Computed values

Formula  Functional  Remark  Reaction barrier measured from the adsorbed reactant [eV]
elementary step Ru(cyclo[C(CH2CH2)CHCHCHCHCH])(ads) → Ru(ads) + cyclo[C(CH2CH2)CHCHCHCHCH](ads) on the Ru(10-15) surface  optB88-vdW//rev-vdW-DF2  the same calculation in rev-vdW-DF2 missed its lab check; the barrier may be too low, as DFT didn't follow the whole path  1.04
bond scission of adsorbed N(CH3)2 that gives CH3NCH2* and H* on molybdenum (321)  RPBE//rev-vdW-DF2  -  0.57